DFT results

HfZrO4 (space group Pc), W on Hf's site, polar orthorhombic phase, Hf and Zr in alternate (001) planes, charge -1, spin 3/2, about C1 symmetry, nucleus: Zr with 7 O at 2.05 to 2.29 Å, 3.42 Å from the atom with the most spin
functional: r2SCAN on HSE06 geometries
Voronoi spin population of the atom: 0.018 electrons

monoclinic zirconium(IV) oxide, substitutional Nb impurity at the Zr site, charge -1, spin 1, about C1 symmetry, nucleus: Zr with 7 O at 2.07 to 2.26 Å, 3.43 Å from the atom with the most spin
functional: PBEsol on HSE06 geometries
Voronoi spin population of the atom: 0.021 electrons

rutile tin(IV) oxide, substitutional Ni impurity at the Sn site, charge +1, spin 1/2, about C2v symmetry, nucleus: Sn with 6 O at 2.06 to 2.09 Å, 4.89 Å from the atom with the most spin, mean of 4 alike
functional: DD-PBE0 on HSE06 geometries
Voronoi spin population of the atom: 0.000 electrons

monoclinic gallium sesquioxide, Si-C pair (Si_Ga–C_O), charge 0, spin 1/2, on the Ga site with 4 O at a mean 1.84 Å and the O site with 3 Ga at a mean 1.87 Å, about C1 symmetry, nucleus: Si with 3 O at 1.67 to 1.68 Å and 1 C at 1.77 Å, part of the defect, 1.77 Å from the atom with the most spin
functional: r2SCAN on HSE06 geometries
Voronoi spin population of the atom: 0.025 electrons

diamond cubic elemental silicon (space group #227), O-Te pair (O_i–Te_Si), charge +1, spin 1/2, about Cs symmetry, nucleus: Si with 4 Si at 2.35 to 2.36 Å, 5.78 Å from the atom with the most spin, mean of 2 alike
functional: PBEsol on HSE06 geometries
remark: probably depends on the cell's size
Voronoi spin population of the atom: 0.006 electrons

4H-carborundum (space group #186), substitutional vanadium impurity at the Si site, 4H polytype, charge -1, spin 1, on the quasi-cubic site of Si, about C3v symmetry, nucleus: Si with 4 C at 1.85 to 1.91 Å, 3.05 Å from the atom with the most spin, mean of 3 alike
functional: PBEsol on HSE06 geometries
Voronoi spin population of the atom: 0.012 electrons

beta-Si3N4 (space group P63/m), C on Si's site next to Hf on Si's site, charge +1, spin 1/2, about C1 symmetry, nucleus: Si with 4 N at 1.73 to 1.74 Å, 1.73 Å from the atom with the most spin
functional: PBEsol on HSE06 geometries
Voronoi spin population of the atom: 0.010 electrons

cubic diamond (carbon), Mo on a lattice site, charge 0, spin 1, about Td symmetry, nucleus: C with 4 C at 1.52 to 1.55 Å, 3.93 Å from the atom with the most spin, mean of 12 alike
functional: r2SCAN on HSE06 geometries
Voronoi spin population of the atom: 0.004 electrons

zinc-blende Si0.5Ge0.5, vacancy-Sn pair (V_Si–Sn_Ge), an ordered alloy, charge 0, spin 1, about C3v symmetry, nucleus: Ge with 4 Si at 2.40 to 2.44 Å, 4.04 Å from the atom with the most spin, mean of 3 alike
functional: DD-PBE0 on HSE06 geometries
remark: the ground state is unsure; probably depends on the cell's size
Voronoi spin population of the atom: 0.019 electrons

monoclinic HfO2 (space group P21/c), Ir on Hf's site, charge +2, spin 3/2, about C1 symmetry, nucleus: Ir with 6 O at 1.86 to 2.01 Å, part of the defect and with the most spin
functional: PBEsol on HSE06 geometries
remark: the ground state is unsure
Voronoi spin population of the atom: 1.440 electrons

hafnon (hafnium(IV) silicate), vacancy-Si pair (V_Hf–Si_Hf), charge 0, spin 1, about C1 symmetry, nucleus: Hf with 8 O at 1.98 to 2.38 Å, 3.98 Å from the atom with the most spin
functional: HSE06
Voronoi spin population of the atom: -0.008 electrons
p-projected spin magnetization within the atom's PAW sphere: -0.001 electrons
d contribution to the site's PAW-sphere spin magnetisation: -0.007 electrons

diamond-cubic germanium, N-C pair (N_Ge–C_Ge), at the measured lattice, charge -2, spin 1/2, about C1 symmetry, nucleus: Ge with 4 Ge at 2.46 to 2.52 Å, 5.59 Å from the atom with the most spin
functional: r2SCAN on HSE06 geometries
remark: probably depends on the cell's size
Voronoi spin population of the atom: 0.029 electrons

zinc-blende GaP (space group F-43m), vacancy of P next to interstitial H, charge -1, spin 1/2, about Cs symmetry, nucleus: P with 4 Ga at 2.35 to 2.40 Å, 2.4 Å from the atom with the most spin
functional: r2SCAN on HSE06 geometries
Voronoi spin population of the atom: 0.075 electrons

zinc-blende GaAs (space group F-43m), Hf on Ga's site, charge 0, spin 1/2, about D2 symmetry, nucleus: Ga with 4 As at 2.45 to 2.46 Å, 4.04 Å from the atom with the most spin, mean of 4 alike
functional: r2SCAN on HSE06 geometries
remark: another electronic state than HSE06's
Voronoi spin population of the atom: 0.004 electrons

α-Al2O3 (space group R-3c), C on O's site next to La on Al's site, charge -1, spin 1/2, about C1 symmetry, nucleus: La with 7 O at 2.15 to 3.03 Å and 1 C at 2.32 Å, part of the defect, 2.32 Å from the atom with the most spin
functional: DD-PBE0 on HSE06 geometries
Voronoi spin population of the atom: 0.092 electrons

ZB indium monophosphide, P-P pair (P_In–P_In), charge +1, spin 1/2, about C1 symmetry, nucleus: P with 3 P at 2.24 to 2.27 Å, part of the defect, 5.02 Å from the atom with the most spin
functional: HSE06
remark: this charge is never the stable one
Voronoi spin population of the atom: 0.003 electrons
p-projected spin magnetization within the atom's PAW sphere: 0.001 electrons

A-type lanthanum sesquioxide, substitutional Co impurity at the La site, charge -1, spin 3/2, about C3v symmetry, nucleus: La with 8 O at 2.35 to 3.24 Å, 5.32 Å from the atom with the most spin
functional: HSE06
Voronoi spin population of the atom: 0.002 electrons

Si2N2O (disilicon dinitride oxide) (space group #36), substitutional Ni impurity at the Si site, charge +1, spin 5/2, about C1 symmetry, nucleus: Si with 1 O at 1.61 Å and 3 N at 1.70 to 1.75 Å, 3.06 Å from the atom with the most spin
functional: PBEsol on HSE06 geometries
Voronoi spin population of the atom: 0.012 electrons

ZrSiO4 (zirconium(IV) silicate) (space group #141), H-La pair (H_i–La_Zr), charge +2, spin 1, about C1 symmetry, nucleus: La with 8 O at 2.32 to 2.48 Å and 1 H at 2.67 Å, part of the defect, 4.73 Å from the atom with the most spin
functional: r2SCAN on HSE06 geometries
remark: the defect's images may have set the spin's place
Voronoi spin population of the atom: 0.015 electrons

cubic yttrium sesquioxide (space group #206), vacancy-Ca pair (V_O–Ca_Y), charge 0, spin 1/2, on the Y site with 6 O at a mean 2.28 Å, about C1 symmetry, nucleus: Y with 5 O at 2.20 to 2.31 Å, 4.24 Å from the atom with the most spin
functional: r2SCAN on HSE06 geometries
Voronoi spin population of the atom: 0.226 electrons

rutile (titanium(IV) oxide), substitutional Tc impurity at the Ti site, charge -2, spin 3/2, about Cs symmetry, nucleus: Ti with 6 O at 2.00 to 2.03 Å, 3.58 Å from the atom with the most spin
functional: r2SCAN on HSE06 geometries
remark: this charge is never the stable one
Voronoi spin population of the atom: 0.519 electrons

wurtzite GaN (space group P63mc), F on N's site next to Mn on Ga's site, charge +1, spin 5/2, about Cs symmetry, nucleus: Mn with 3 N at 2.02 to 2.03 Å and 1 F at 2.29 Å, part of the defect and with the most spin
functional: PBEsol on HSE06 geometries
Voronoi spin population of the atom: 4.384 electrons

wurtzite aluminium nitride, Hf-C pair (Hf_Al–C_N), charge +1, spin 1/2, about C3v symmetry, nucleus: Hf with 3 N at 2.02 to 2.03 Å and 1 C at 2.09 Å, part of the defect, 2.09 Å from the atom with the most spin
functional: PBEsol on HSE06 geometries
Voronoi spin population of the atom: 0.115 electrons